[r²SCAN] HfW2N4 [Pmc2_1, #26]: formation energy = -1.1 eV/atom
[GGA-PBEsol] NdNi2Si2 [I4/mmm] (remark: 4f moments left out): magnetic moment = 0.0 μB/atom
[HSE] CsPaI6 [R-3m, #166]: calculated band gap = 2.2 eV
[r²SCAN] rhombohedral KNbO3 [R3m, #160]: density = 4.59 g/cm³, energy above competing phases = -65 meV/atom, cohesive energy = 5.94 eV/atom [experimental value: KNbO3 (Amm2): density = 4.59 g/cm³ (298 K)]
[r²SCAN] Cu13Al3 [Amm2, #38]: volume = 12 Å³/atom
[r²SCAN+rVV10] SiPF7(221) surface [P2_13, #198]: surface energy = 0.1 J/m2
[HSEsol] AlAsTe3 [R3m, #160]: calculated least direct gap = 1.22 eV, calculated band gap with spin-orbit coupling = 0.21 eV, density = 5.96 g/cm³, energy above competing phases = 40 meV/atom
[LDA] MoS2 [P63/mmc]: density = 5.21 g/cm³, energy above competing phases = -287 meV/atom [experimental value: density = 5060 kg/m³, or 5.06 g/cm³ (hexagonal, 298 K)]
[LDA] KMoO2F [P3_121, #152]: bulk modulus = 165 GPa
[r²SCAN+rVV10] Cs2RbBiTe3 [P2_13, #198], temperature: 300: lattice thermal conductivity along c at 300 K by the Boltzmann equation in r2SCAN = 0.15 W/(m K)
[strained cells' levels (r²SCAN, without spin-orbit coupling)] MoTe2 [R-3m, #166], temperature: 600, bands: hse06, carriers: electrons, doping: 19: electrons' deformation potential = 1.7 eV
[r²SCAN] LiZr2Ge2 [P4/mbm, #127]: bulk modulus = 107 GPa
[r²SCAN] Cu24MgAl7S32 [P-43m]: bulk modulus = 88 GPa
[r²SCAN+rVV10] Rb2CuNbTe4 [Fddd, #70]: calculated least direct gap = 1.18 eV
[r²SCAN] Y3C2 [P-3m1, #164]: resistivity at 300 K of a square wire 8 nm wide in r2SCAN, with any correction for spin-orbit coupling = 53.4 μΩ cm, Drude lifetime of the electrons at 300 K in r2SCAN, with any correction for spin-orbit coupling = 28.4 fs, phonon-limited resistivity at 77 K by Ziman's formula in r2SCAN, with any correction for spin-orbit coupling = 4.67 μΩ cm, plasma energy in r2SCAN = 2.03 eV, rise of the phonon-limited resistivity with temperature at 300 K in r2SCAN, with any correction for spin-orbit coupling = 0.408 % per K, ratio of the highest to the lowest resistivity by direction in r2SCAN, with any correction for spin-orbit coupling = 10.15
[r²SCAN] CO2 [P42/mnm]: formation energy = -1.4 eV/atom